crystal & symmetry & case & functional & remark & result \\
\hline
pristine (110) surface of rutile TiO$_2$ & - & ordered monolayer of the phosphonic acid C18H39O3P (R-PO(OH)2 → RPO3H* + H*, R = octadecyl, H* on a surface anion), 1-molecule cell, 2.61 molecules/nm² & rev-vdW-DF2 & sensitive to the slab's thickness & number of gauche bonds in the tails 0 per cell; mean number of bonds to the surface 2 per molecule; mean bond length from the molecule's O to the surface's Ti 2.04 Å \\
zircon-type HfO$_4$Si & - & complex of N incorporated on the O sublattice and P incorporated on the Si sublattice, lowest-energy configuration for each charge state & r²SCAN & not checked against measurements & relaxation volume (charge +1, Fermi level at the valence band top) 0.3 Å³; relaxation volume (charge +1, Fermi level at the conduction band bottom) 4.3 Å³ \\
amorphous gallium-zinc oxide (2:1 Ga:Zn) & - & H atom (neighbours Ga at 1.60 Å (which has 3 O); nearest O at 2.69 and 2.76 Å) at an O vacancy holding one H (charge 0; as H on metal; the missing O was bonded to 2 Ga and 1 Zn; nearest metals Ga at 1.8 Å, Ga at 2.0 Å, Zn at 2.4 Å, Ga at 3.6 Å and Ga at 3.6 Å) & LAK on r2SCAN geometries & a learned potential made the glass; it may ionize in a larger cell; this form is never the stable one in HSE06 & net s spin on the atom (in its PAW sphere) 0.002 electrons \\
hexagonal La$_2$O$_3$ & P$\bar{3}$m1 & complex of Ge incorporated on the La sublattice and Si incorporated on the La sublattice, charge -1, spin 1/2, about C1 symmetry, nucleus: La with 7 O at 2.39 to 2.88 Å, 3.48 Å from the atom with the most spin & r2SCAN on HSE06 geometries & this charge is never the stable one; the isotropic part lacks core polarization & isotropic ¹³⁹La hyperfine coupling a 69.4 MHz; axial ¹³⁹La hyperfine coupling b (A∥ = a + 2b) 12.8 MHz \\
BN & F-43m & Mg on B's site next to Si on B's site, in its lowest form at each charge & DD-r2SCAN & not checked against measurements & transition level above valence band (+1/0) 0.47 eV; pressure coefficient of the transition level's height above the valence band (+1/0) 0 meV/GPa; pressure coefficient of the transition level's depth below the conduction band (+1/0) 3 meV/GPa \\
V2N & P-31m & Sn migration by the vacancy mechanism, on V's site, paired with a vacancy of V & r²SCAN & not checked against measurements; the host rearranges differently round the pair and the lone vacancy & solute-vacancy binding energy (positive if they attract) 1.42 eV \\
adsorbate-free Si(001)-(2x1) & - & gain peak (mostly the Si-H stretch of SiH bonded to three Si) in the infrared difference spectrum (after less before, reacting groups only, field normal to the surface, 20 cm-1 line width) of the step SbH3(g) → SbH2* + H* (at the two atoms of one dimer (bare Si and bare Si)), 2.4 nm² per periodic cell & r2SCAN+rVV10 & not checked against measurements; the product may have lower forms & infrared intensity gained (per cell, as that of one line of the same height) 11 km/mol \\
amorphous In-Ga oxide (In:Ga = 1:2) & - & H atom (neighbours Ga at 1.54 Å (which has 4 O); nearest O at 2.34 and 2.38 Å) at an O vacancy holding one H (charge -1; as H on metal; the missing O was bonded to 1 In and 2 Ga; nearest metals Ga at 1.5 Å, In at 1.6 Å, Ga at 2.3 Å, Ga at 3.3 Å and In at 3.4 Å) & r²SCAN & such values missed their lab check, which had only other elements; a learned potential made the glass; metals trap two of the electrons, and in HSE06 such forms are almost never as stable as charge +1 & quadrupole coupling C_Q of ²H 0.073 MHz; field-gradient asymmetry η 0.10 \\
defective BaZrO$_3$ (perovskite, 8 f.u. cell, 1 Ba vacancy + 1 O vacancy) & - & minimum-energy configuration among those tried, full stress relaxation, space group 38 (Amm2) & HSE06 on r2SCAN+rVV10 geometries & not checked against measurements & computed band gap 4.01 eV \\
amorphous gallium-zinc oxide (1:5 Ga:Zn) & - & O atom (bonded to 4 Zn; 2.90 Å from the defect) at an O vacancy holding two H (charge 0; as two H on metals; the missing O was bonded to 1 Ga and 3 Zn; nearest metals Ga at 1.8 Å, Zn at 2.0 Å, Zn at 2.7 Å, Zn at 2.8 Å and Zn at 3.1 Å) & LAK on r2SCAN geometries & such values missed their lab check; a learned potential made the glass & quadrupole coupling C_Q of ¹⁷O 2.74 MHz \\
hydroxylated α-Al2O3(0001), with 15.3 bridging OH per nm² & - & C atom (in C4H10O2Sb; bonded to 2 H, O and C; one of 2 alike) of the adsorbed product of the step O-H* + Sb(OEt)3 → O-Sb(OEt)2* + EtOH, coverage 0.73 per nm² & PBEsol ΔSCF on r2SCAN+rVV10 geometries & its lab check passed, but had no case like this; the product may have lower forms; less sure, as electrons probably drifted into a level that the hole pulls down & core-level C 1s binding energy (from the vacuum level of the adsorbate-free surface, calibrated to one measured line) 290.39 eV \\
NiSi$_2$ & Fm$\bar{3}$m & Cr solute, chemical-potential range limited by precipitation of the pure elements or by vacancies forming spontaneously, without other compounds as competing phases & RPBE on r2SCAN geometries & the same calculation in r2SCAN missed its lab check & equilibrium activation energy of diffusion by Ni vacancies, from its most stable site (Ni-rich) 6.03 eV; equilibrium activation energy of diffusion by Ni vacancies, from its most stable site (Si-rich) 4.21 eV \\
ordered Hf$_{0.5}$Zr$_{0.5}$O$_2$ & Pc & Ag incorporated on the Hf sublattice, polar orthorhombic phase, Hf and Zr in alternate (001) planes, charge +1, spin 1, about C1 symmetry, nucleus: Ag with 5 O at 1.98 to 2.52 Å, part of the defect, 2.52 Å from the atom with the most spin & HSE & a lower, rearranged state exists & net spin on the atom (in its Voronoi cell) 0.065 electrons; net s spin on the atom (in its PAW sphere) -0.002 electrons; net p spin on the atom (in its PAW sphere) -0.001 electrons; net d spin on the atom (in its PAW sphere) 0.069 electrons; net f spin on the atom (in its PAW sphere) 0.001 electrons \\
gaseous Ir(dmae) & - & name: (2-dimethylaminoethoxo)iridium & CCSD(T)//ωB97X-D3(BJ) & not checked against measurements; spin-contaminated & vertical electron affinity 0.21 eV \\
amorphous indium-zinc oxide (1:5 In:Zn) & - & O atom (of a hydroxyl; neighbours Zn at 1.94 Å (which has 4 O), Zn at 2.03 Å (4 O), Zn at 2.26 Å (4 O); H at 0.983 Å; 0.98 Å from the defect) at interstitial H (charge +1; as a hydroxyl; nearest metals Zn at 2.2 Å, Zn at 2.4 Å, Zn at 2.4 Å, Zn at 2.7 Å and In at 2.7 Å), 1 eV line broadening, absolute energy scale set by the measured peak of ZnO & r2SCAN with half a core hole & not checked against measurements; a learned potential made the glass; includes a lasting rearrangement of the glass & peak cross-section of the O K-edge absorption (1st of 2 peaks) 1.31 Mb; peak cross-section of the O K-edge absorption (2nd of 2 peaks) 0.89 Mb \\
the aqueous cleavage of the W-O bond of WO2(OH)-OWO2OH (a cluster model of WO3) by water & - & 3 further explicit waters, in pure water, hydrolysis & r2SCAN-D4/SMD//B3LYP-D4 & this method missed its lab check; includes the metal's uptake of water; the metal may hold too few waters; forms with a further bridge, which can be much lower, were left out & Gibbs energy of the reactant complex relative to the separated reactants (25 °C) -51.1 kJ/mol; Gibbs energy of the transition state relative to the separated reactants (W-O breaks, 25 °C) -18.7 kJ/mol; Gibbs energy of the product complex relative to the separated reactants (25 °C) -20.6 kJ/mol \\
GaInO$_4$Zn & P2/m & complex of W incorporated on the In sublattice and a missing Zn atom, with an ordered cation distribution, In sublattice site surrounded by 6 O at 2.19 Å on average, net spin moment 0 μB when the charge is +1 and 1 μB when it is 0 & r²SCAN & one charge would lose its carrier to a band; from an extrapolated curve; such barriers missed their lab check, and real ones can be far lower & Marcus capture barrier (electron capture at charge +1) 0.30 eV; Marcus capture barrier (hole capture at charge 0) 0.48 eV \\
(111)-oriented CaTiO$_3$/CaZrO$_3$ perovskite superlattice & - & 2:2 layering, zero stress, Pc, pc axes labelled a ≤ b ≤ c & PBEsol on r2SCAN+rVV10 geometries & not checked against measurements & mean Born effective charge of Ca along a 2.38 e; mean Born effective charge of Ca along b 2.44 e; mean Born effective charge of Ca along c 2.44 e; mean Born effective charge of Ti along a 6.48 e; mean Born effective charge of Ti along b 6.45 e; mean Born effective charge of Ti along c 6.45 e \\
aqueous oxidation of a corner SiH-Si linkage in an H-terminated 10-atom Si cluster that represents the (111) surface, by H$_2$O$_2$ in the presence of HF & - & 3 additional explicit water molecules, 1 M preassociated etchant, single-step oxidation & ωB97M-V/SMD//B3LYP-D4 & this method missed its lab check & Gibbs energy barrier at 25 °C (largest rise from the reactants or any minimum reached first) 133.1 kJ/mol; log10 of the Eyring rate per bond in s⁻¹ (25 °C, 1 mol/L of preassociated etchant) -10.5 \\
P_Si + H near the HfO$_2$/SiO$_2$/Si$_{0.75}$Ge$_{0.25}$(001) interface, Si$_{0.75}$Ge$_{0.25}$ pseudomorphically strained to Si & - & 7.3 Å into Si$_{0.75}$Ge$_{0.25}$ from interface 1 (top (001) face of Si$_{0.75}$Ge$_{0.25}$, in contact with SiO$_2$) & r²SCAN & one site in one model; a metastable level in HSE06; the passivant doesn't stay bonded at the defect; the same calculation in HSE06 missed its lab check & transition level above valence band of Si0.75Ge0.25 (+2/+1) 0.04 eV \\
bare Pt(111) & - & ordered monolayer of the amine C18H39N (R-NH2 → RNH2*, R = octadecyl), 3.75 molecules per nm², 1 per cell & rev-vdW-DF2 & not checked against measurements & reaction energy per molecule (from the uncoated surface and the gas, negative if favourable) -2.59 eV; reaction energy per area (from the uncoated surface and the gas, negative if favourable) -9.7 eV/nm²; work function of the uncoated surface 5.99 eV \\
NTi & Fm$\bar{3}$m & C$_{\mathrm{i}}$ migration, in its equilibrium configuration C kicks out a host N atom and occupies its site & PBEsol + harmonic transition-state theory on rescaled r2SCAN geometries and vibrations & not checked against measurements; a lower path may have been missed; most of the impurity would be trapped at vacancies, so a measured diffusivity would be lower & log10 of the diffusivity in m²/s (100 °C) -27.5; log10 of the diffusivity in m²/s (400 °C) -18.3; log10 of the diffusivity in m²/s (800 °C) -14.1; activation energy of diffusion (Arrhenius slope at 400 °C) 1.52 eV; log10 of the diffusion prefactor D0 in m²/s (400 °C) -6.9 \\
gaseous GeCl2(OiPr) & - & name: dichloro(isopropoxo)germanium & G0W0@ωB97X-D3(BJ)//ωB97X-D3(BJ) & not checked against measurements & binding energy of occupied level 19 (counted from the highest, with levels of like energy grouped) 15.8 eV; binding energy of occupied level 20 (counted from the highest, with levels of like energy grouped) 16.2 eV; binding energy of occupied level 21 (counted from the highest, with levels of like energy grouped) 18.0 eV; binding energy of occupied level 22 (counted from the highest, with levels of like energy grouped) 19.9 eV; binding energy of occupied level 23 (counted from the highest, with levels of like energy grouped) 22.9 eV; binding energy of occupied level 24 (counted from the highest, with levels of like energy grouped) 24.9 eV \\
aqueous oxidation of the SiH$_2$-Si back bond at an edge site of an H-capped Si10 cluster modelling silicon (100), by H$_2$O$_2$ with NH$_3$ & - & multi-step oxidation pathway, 3 extra explicit waters, 1 mol L⁻¹ pre-associated etchant & PBE0-D3(BJ)/SMD//B3LYP-D4 & this method missed its lab check; the change with temperature is unreliable & log10 of the Eyring rate per bond in s⁻¹ (80 °C, 1 mol/L of preassociated etchant) 0.0 \\